r2SCAN0 run on Na2ZrF6 [P312, #149] finished: calculated E_g^dir = 10.52 eV, density ρ = 3.21 g cm⁻³, energy relative to the most stable decomposition products = 54 meV atom⁻¹
r2SCAN+U run on KDy2NiO5 [P2_1/c, #14] finished: heat of formation = -2.7 eV per atom